| formula | space group | case | method | remark | result |
|---|---|---|---|---|---|
| ordered Cd0.2Zn0.8S | P3m1 | S antisite on the Cd site (SCd), Wyckoff position 1a (0, 0, 0) | r2SCAN with HSE06 band edges | further charges may be stable | (+2/+1) thermodynamic transition level above the valence band edge 0.23 eV; (+2/+1) thermodynamic transition level below the conduction band edge 2.33 eV; (+1/0) thermodynamic transition level above the valence band edge 0.72 eV; (+1/0) thermodynamic transition level below the conduction band edge 1.85 eV |
| Hg2Te3Zn | Cc | Li dopant on a Hg site (LiHg), Wyckoff position 4a (0, 0.08, 0) | r2SCAN+rVV10 with HSE06 band edges | - | (0/-1) thermodynamic transition level above the valence band edge 0.01 eV; (0/-1) thermodynamic transition level below the conduction band edge 0.65 eV |
| BeHg2Te3 | Cmc21 | Co dopant on a Hg site (CoHg) | r2SCAN+rVV10 with HSE06 band edges | - | (0/-1) thermodynamic transition level above the valence band edge 0.90 eV; (0/-1) thermodynamic transition level below the conduction band edge 0.32 eV |
| GaInO4Zn | R3m | Au dopant on a Zn site (AuZn) | r2SCAN with HSE06 band edges | - | (+2/+1) thermodynamic transition level above the valence band edge 0.69 eV; (+2/+1) thermodynamic transition level below the conduction band edge 2.32 eV; (+1/0) thermodynamic transition level above the valence band edge 2.04 eV; (+1/0) thermodynamic transition level below the conduction band edge 0.96 eV; (0/-1) thermodynamic transition level above the valence band edge 2.43 eV; (0/-1) thermodynamic transition level below the conduction band edge 0.58 eV |